DFT results

[hybrid DFT (HSE06)] GaN (gallium nitride), germanium substitutional on nitrogen, charge 0, spin 1/2, about C1 symmetry, nucleus: Ga with 3 N at 1.91 to 1.93 Å and 1 Ge at 2.33 Å, 2.33 Å from the atom with the most spin: ⁶⁹Ga nuclear quadrupole coupling eQV_zz/h = 34.6 MHz, EFG asymmetry (V_xx − V_yy)/V_zz = 0.18, integrated spin magnetization in the atom's Voronoi volume = 0.160 electrons, s-projected spin magnetization within the atom's PAW sphere = 0.014 electrons, N_p↑ − N_p↓ in the atom's PAW sphere = 0.093 electrons, d-projected spin magnetization within the atom's PAW sphere = 0.021 electrons
[hybrid DFT (HSE06)] β-Ga2O3 [C2/m], vacancy-nitrogen pair (V_Ga–N_O), charge -1, spin 1/2, on the Ga site with 4 O at a mean 1.84 Å and the O site with 3 Ga at a mean 1.87 Å, about C1 symmetry, nucleus: Ga with 5 O at 1.89 to 2.05 Å, 3.69 Å from the atom with the most spin (remark: this charge is never the stable one): ⁶⁹Ga nuclear quadrupole coupling eQV_zz/h = 22.9 MHz, EFG asymmetry (V_xx − V_yy)/V_zz = 0.80, integrated spin magnetization in the atom's Voronoi volume = 0.006 electrons, s-projected spin magnetization within the atom's PAW sphere = 0.001 electrons, N_p↑ − N_p↓ in the atom's PAW sphere = 0.002 electrons, d-projected spin magnetization within the atom's PAW sphere = 0.001 electrons
[DD-PBE0 on HSE06 geometries] InGaZnO4 (indium gallium zinc oxide) [P2/m], mercury substitutional on gallium, Ga and Zn ordered in rows, charge 0, spin 1/2, about Cs symmetry, nucleus: Ga with 5 O at 1.90 to 2.02 Å, 1.93 Å from the atom with the most spin: ⁶⁹Ga nuclear quadrupole coupling eQV_zz/h = 17.0 MHz, integrated spin magnetization in the atom's Voronoi volume = -0.004 electrons